Calculated properties

Calculations on BaAlAsO (space group Cmcm) with r2SCAN yield a net magnetic moment of 0.00 μB per atom. Calculations on SrCaB10C4N4H6 (space group Cm) with r2SCAN yield a net magnetic moment of 0.00 μB per atom.